Simulation summary

trigonal MgCdHg<sub>4</sub>Te<sub>6</sub> (P3m1, trigonal); DFT (r2SCAN); minimum optical phonon frequency ω<sub>min</sub> at the Γ point (imaginary modes negative) 14.89 cm^-1